DFT results

We ran DFT-r2SCAN on NpPd$_{2}$Si$_{2}$ in No. 139 and found that its magnetic moment is 0.00 μB per atom.

When Ga$_{6}$Al$_{2}$P$_{5}$Sb$_{3}$ in No. 160 (-1.6% biaxial strain in the (11-20) plane) is calculated with PET-OMAD-S (machine-learned potential), the energy relative to the unstrained cell is 4.823 meV/atom and the mean in-plane stress, positive in tension is -2.080 GPa.